DFT results

DFT-PBE gives In2Al5 (R-3m) (+2.4% uniaxial strain along [11-20], other dimensions held) an avg. NN distance r_NN of 2.902 Å, a minimum first-shell coordination distance d_min of In of 3.097 Å and a maximum distance from In to its first-shell neighbors of 3.170 Å.

DFT (LDA) predicts that ordered Sb2S1.5Se1.5 (Pm) has an electron effective mass of 0.39 m_e.

rev-vdW-DF2 gives PbGe2C (P3m1) (remark: doubtful) a lattice parameter c of 8.598 Å.

DFT (LDA) predicts that ordered Hf0.2Ti0.8Se2 (P-3m1) has a volume per atom of 20.4 Å3/atom.

DFT-r2SCAN predicts that LiVF5 (C2/c) has a maximum atom-resolved spin moment of 0.970 μB.

PET-OMat-S (machine-learned potential) gives MnFeCoNi9 (Amm2) a min. optical phonon freq. at Γ (imag. as negative) of 105.7 cm-1.

rev-vdW-DF2 predicts that 1T-TaSe2 (P-3m1) (remark: without LO-TO splitting) has an ω_max(Γ) of 259 cm-1.

PET-MAD-S 1.6 (machine-learned potential) predicts that Ga3Al3Sb3Bi2As (Cm) (at 4.5 GPa) has a volume per atom of 26.8 Å3/atom.

In the lab, SnS2 (P-3m1) shows a band gap of 2.28 eV (single crystal, 300 K, indirect, XPS and IPES). HSE06@PBE predicts that 2H-SnS2 (P-3m1) has a calculated E_g of 2.05 eV.

DFT-PBEsol gives ordered Mg0.75Cd0.25O (Pm-3m) (+1% biaxial strain in the (110) plane) a calculated minimum direct energy gap of 2.852 eV.

DFT (LDA) gives ZrWO5 (Pm) (remark: doubtful: it includes the strain energy of another functional's geometry) a ΔH_f of -2.91 eV atom⁻¹.

DFT (LDA) gives ordered AlSe0.5S0.5 (P-6m2) a calculated E_g of 1.17 eV.